compound  case  theory  remark  result
amorphous HfO2 surface bearing 6.7 OH groups per nm²  reaction HfCl4 → HfCl3* + Cl* at a full inhibitor layer of imidazole (bound by imidazole + OH* → C3H3N2* + H2O; 3.3 per nm²), 1.19 nm² of surface per supercell  r²SCAN+rVV10  not checked against measurements; one patch of a glass that a learned potential made  ΔE, separated reactants → adsorbed products -1.87 eV
bare Cu(111) slab  reaction HfCl4 → HfCl3* + Cl* at a full inhibitor layer of butanoic acid (bound by nPrCOOH → C4H7O2* + ½ H2; 6.1 per nm²), less one molecule per cell,, 1.48 nm² of surface per supercell  r²SCAN+rVV10  not checked against measurements; the inhibitors move aside, over an unknown barrier  ΔE, separated reactants → adsorbed products -1.93 eV
amorphous Si3N4 with 4.3×10¹⁴ cm⁻² NH2 and 4.3×10¹⁴ cm⁻² NH  reaction N-H* + Ru(tmm)(CO)3 → N-Ru(CO)3(tmm·H)* (Ru(tmm)(CO)3 = tricarbonyl(trimethylenemethane)ruthenium) at a full inhibitor layer of phenol (bound by phenol → C6H5O* + H*; 1.7 per nm²), 1.16 nm² of surface per supercell  optB88-vdW//r²SCAN+rVV10  not checked against measurements; its edge-sharing tetrahedra may be unusually reactive; one patch of a glass that a learned potential made; the slab has a lower form  ΔE, separated reactants → adsorbed products 0.05 eV
clean TiN(100) surface  hydridodimethylaluminium adsorbed on a full inhibitor layer of butanethiol (bound by BuSH → C4H9S* + ½ H2; 5.6 per nm²), 1.78 nm² of surface per supercell  transition-state theory on r²SCAN+rVV10  not checked against measurements; its electronic state is in doubt; the reference layer relaxed to a lower form; with estimated vibrations  log10(k_des/s⁻¹) for molecular desorption at 150 °C 12.7
methylated amorphous SiO2 as a model for SiOCH, with 2.8 Si–CH3 nm⁻² and 1.4 OH nm⁻²  reaction O-[C3H9Si]* + AlH3(NMe3) → O-AlH2(NMe3)* + [C3H9Si]H (AlH3(NMe3) = trihydrido(trimethylamine)aluminium) at a full inhibitor layer of (dimethylamino)trimethylsilane (bound by SiMe3(NMe2) + H* → SiC3H9* + C2H7N; 0.7 per nm²), cell footprint 1.45 nm², gas pressure set to 10 Pa  transition-state theory on ωB97M-V//r²SCAN+rVV10  not checked against measurements; an unconfirmed saddle; one patch of a glass that a learned potential made; the slab may have a lower form; with estimated vibrations  log₁₀ of the net reaction rate per surface site (s⁻¹) at 150 °C, side reactions ignored -6.0; log₁₀ of the net reaction rate per surface site (s⁻¹) at 250 °C, side reactions ignored -5.3; log₁₀ of the net reaction rate per surface site (s⁻¹) at 350 °C, side reactions ignored -4.7
(2×1)-O/Mo(110) with 1/2 ML of O at 3-fold sites  reaction Ru(EtCp)2 → C14H17Ru* + H* (by C-H scission, on the surface's metal atoms; Ru(EtCp)2 = bis(ethylcyclopentadienyl)ruthenium) at a full inhibitor layer of (dimethylamino)trimethylsilane (bound by SiMe3(NMe2) → SiC3H9* + C2H6N*; 1.1 per nm²), 1.82 nm² of surface per supercell  optB88-vdW//r²SCAN+rVV10  not checked against measurements; an unconfirmed saddle; the inhibitors move aside, over an unknown barrier  apparent activation energy relative to the separated reactants 0.38 eV; activation barrier from the adsorbed state 1.47 eV; inhibitor-induced shift in transition-state energy (inhibited minus uninhibited surface, each at its best site) 0.76 eV
bare W(110) slab  reaction HfCp(NMe2)3 → Hf(C5H5)(NMe2)2* + NMe2* (HfCp(NMe2)3 = (cyclopentadienyl)tris(dimethylamido)hafnium) at a full inhibitor layer of butanethiol (bound by BuSH → C4H9S* + ½ H2; 6.1 per nm²), cell footprint 1.48 nm², gas pressure set to 10 Pa  transition-state theory on optB88-vdW//r²SCAN+rVV10  not checked against measurements; from a constrained structure, not a true saddle; the final products' energy is unknown; with estimated vibrations  log₁₀ of the net reaction rate per surface site (s⁻¹) at 150 °C, side reactions ignored -111.5; log₁₀ of the net reaction rate per surface site (s⁻¹) at 250 °C, side reactions ignored -91.5; log₁₀ of the net reaction rate per surface site (s⁻¹) at 350 °C, side reactions ignored -78.0
amorphous Al2O3 surface bearing 7.2 OH groups per nm²  Mo(CO)6 adsorbed on a full inhibitor layer of octylphosphonic acid (bound by OctPO3H2 → OctPO3H2*; 4.5 per nm²), cell footprint 1.11 nm², gas pressure set to 10 Pa  transition-state theory on ωB97M-V//r²SCAN+rVV10  not checked against measurements; one patch of a glass that a learned potential made; the reference layer relaxed to a lower form; the slab has a lower form; with estimated vibrations  log10 of the fractional coverage of physisorbed or chemisorbed intact molecules in equilibrium with the gas at 250 °C, not counting reactions -7.9
bare Rh(111) slab  bis(ethylcyclopentadienyl)ruthenium adsorbed, cell footprint 0.99 nm², gas pressure set to 10 Pa  transition-state theory on r²SCAN+rVV10  crowded by its periodic images; r2SCAN+rVV10's magnetism here may be an artefact; the adsorbed molecule has a nearly broken bond  log10 of the fractional coverage of physisorbed or chemisorbed intact molecules in equilibrium with the gas at 250 °C, not counting reactions 0.0
Co(0001) bearing a full H adlayer in fcc hollows versus amorphous HfO2 with 6.7 OH per nm²  initial uptake of MoO2Cl2 with no inhibitor, at 10 Pa precursor  transition-state theory on optB88-vdW//r²SCAN+rVV10 (no better than guessing on published processes)  r2SCAN+rVV10 missed its lab check on sticking probabilities; first steps on ideal surfaces, not a film's selectivity; one patch of a glass that a learned potential made; the limits are for a further step that takes 1 s or no time; this approach missed its lab check on selectivity  lower limit of the decadic logarithm of the H-covered Co/HfO2 uptake rate ratio at 250 °C -25.5; lower limit of the decadic logarithm of the H-covered Co/HfO2 uptake rate ratio at 400 °C -23.4; lower limit of the decadic logarithm of the H-covered Co/HfO2 uptake rate ratio at 550 °C -22.0; upper bound of log₁₀(r_A/r_B) with A = H-covered Co and B = HfO2 at 250 °C -14.3; upper bound of log₁₀(r_A/r_B) with A = H-covered Co and B = HfO2 at 400 °C -11.8; upper bound of log₁₀(r_A/r_B) with A = H-covered Co and B = HfO2 at 550 °C -10.1
amorphous MoO3 with 4.1 OH/nm² (model of the native oxide on Mo)  reaction O-H* + Hf(NMe2)4 → O-Hf(NMe2)3* + HNMe2 (Hf(NMe2)4 = tetrakis(dimethylamido)hafnium) at a full inhibitor layer of bis(dimethylamino)dimethylsilane (bound by SiMe2(NMe2)2 + H* → SiC4H12N* + C2H7N; 2.0 per nm²), 1.46 nm² of surface per supercell  rev-vdW-DF2//r²SCAN+rVV10  not checked against measurements; one patch of a glass that a learned potential made  ΔE, separated reactants → adsorbed products -1.60 eV; ΔE_rxn (separated reactants → separated products) -0.67 eV
wurtzite-phase ZnO(0001) hydroxylated to a coverage of 5.6 bridge-bonded OH per nm²  HfCl4 adsorbed on a full inhibitor layer of (dimethylamino)trimethylsilane (bound by SiMe3(NMe2) + H* → SiC3H9* + C2H7N; 2.8 per nm²), 1.44 nm² of surface per supercell  transition-state theory on optB88-vdW//r²SCAN+rVV10  not checked against measurements; it binds more strongly between the inhibitors; rates may be too high at low temperature; the polar slab has an unscreened field; with estimated vibrations  log10(k_des/s⁻¹) for molecular desorption at 150 °C 12.5
amorphous WO3 with 4.1 OH per nm² (a model of tungsten's native oxide), carrying the product of O-H* + Ru(tmm)(CO)3 → O-Ru(CO)3(tmm·H)*  reaction Ru(CO)3(tmm·H)* + H2 → RuH(CO)3* + tmm·H2, 1.46 nm² of surface per supercell  ωB97M-V//r²SCAN+rVV10  not checked against measurements; a higher saddle may lie on the way; an approximate top, which may be no true saddle; one patch of a glass that a learned potential made  activation barrier from the adsorbed state 1.41 eV; apparent activation energy relative to the separated reactants 1.32 eV
AlN(0001), with NH2 on three in four of the top Al atoms and NH3 on the rest, carrying the product of N-H* + MoO2Br2 → N-MoO2Br* + HBr  H2 adsorbed, 1.00 nm² cell  transition-state theory on HSE06-D3(BJ)//r²SCAN+rVV10  not checked against measurements; the polar slab has an unscreened field; the precursor's own reaction is doubtful  activation energy of non-dissociative desorption at 250 °C (Arrhenius) 0.01 eV; log10(k_des/s⁻¹) for molecular desorption at 150 °C 12.5; log10(k_des/s⁻¹) for molecular desorption at 250 °C 12.6; log10(k_des/s⁻¹) for molecular desorption at 350 °C 12.6; log10(k_des/s⁻¹) for molecular desorption at 450 °C 12.5
bare Co(0001)  reaction RuCp2 → C10H9Ru* + H* (by C-H scission; RuCp2 = bis(cyclopentadienyl)ruthenium), 0.84 nm² cell  r²SCAN+rVV10  -  Bader charge of the reacting Co atom at the transition state 0.04 e; Bader charge of the reacting C atom at the transition state -0.26 e; Bader charge of the reacting H atom at the transition state -0.04 e
bare C54-phase TiSi2(001)  reaction [C2H3O2]* + Hf(NMe2)4 → NMe2* + [C2H3O2]Hf(NMe2)3* (Hf(NMe2)4 = tetrakis(dimethylamido)hafnium) at a full inhibitor layer of acetic acid (bound by AcOH → C2H3O2* + H*; 3.2 per nm²), cell footprint 1.57 nm², gas pressure set to 10 Pa  transition-state theory on rev-vdW-DF2//r²SCAN+rVV10  not checked against measurements; from a constrained structure, not a true saddle; the slab has a lower form; with estimated vibrations  log10 of the backward rate constant (s⁻¹) at 250 °C 11.3
m-ZrO2(-111) hydroxylated with 4.5 bridging OH nm⁻²  H2 adsorbed on a full inhibitor layer of ethanol (bound by EtOH + OH* → C2H5O* + H2O; 4.5 per nm²), 1.33 nm² of surface per supercell  ωB97M-V//r²SCAN+rVV10  r2SCAN+rVV10 missed its lab check on layers' densities and losses  ΔE_ads for the molecularly adsorbed state (negative = stable) -0.15 eV
Si0.5Ge0.5(100), with OH on each dimer's Si and H on its Ge, on alternate sides of the row  reaction Ge-H* + RuO4 → Ge-(RuO4·H)*, 1.22 nm² cell, gas at 10 Pa  transition-state theory on rev-vdW-DF2//r²SCAN+rVV10  this method missed its lab check on sticking probabilities; a lower, reacted state exists; an electron probably moves on adsorption; its electronic state is in doubt; one random arrangement of the alloy  log₁₀ of the net reaction rate per surface site (s⁻¹) at 150 °C, side reactions ignored 4.3; log₁₀ of the net reaction rate per surface site (s⁻¹) at 250 °C, side reactions ignored 4.3; log₁₀ of the net reaction rate per surface site (s⁻¹) at 350 °C, side reactions ignored 4.2; log₁₀ of the net reaction rate per surface site (s⁻¹) at 450 °C, side reactions ignored 4.0
bare Ru(0001)  tetrakis(dimethylamido)hafnium adsorbed on a full inhibitor layer of butyltrihydroxysilane (bound by Si(nBu)(OH)3 → SiC4H11O3* + ½ H2; 5.1 per nm²), 1.57 nm² cell  rev-vdW-DF2//r²SCAN+rVV10  not checked against measurements  ΔE_ads for the molecularly adsorbed state (negative = stable) -0.58 eV